[PBEsol+D3(BJ)] epsilon-indium monoselenide: atomic volume = 28.3 Å³ per atom
[MS1] CoFe3N4 (space group #42) (remark: doubtful: it includes the strain energy of another functional's geometry): energy relative to the ordered Pc structure = 0.028 meV/atom
[PBEsol] Ru4Cu2NiAl7 (space group #12) (remark: without LO-TO splitting): highest-frequency Γ mode without LO–TO splitting = 386 1/cm
[rev-vdW-DF2] AsSe (space group P21/c), +2% uniaxial strain along [010]: m_e* = 0.53 m₀
[PET-MAD-S 1.6 (machine-learned potential)] Al3Te2Se2 (space group #12), under biaxial strain of +1.5% in the (100) plane: atomic volume = 24.1 Å³ per atom
[vdW-DF] CoAgSn2 (space group #164), constrained to the CoCuSn2 lattice: theoretical electronic band gap = 0.00 eV
[AM05] PtCu3Al6 (space group #156), under biaxial strain of +2.4% in the (0001) plane: average DOS within approximately ±0.2 eV of the Fermi level = 0.271 states/eV per atom
[GFN1-xTB (tight binding)] PbGe9 (space group #119), under biaxial strain of +1% in the (100) plane: atomic volume = 26.1 Å³ per atom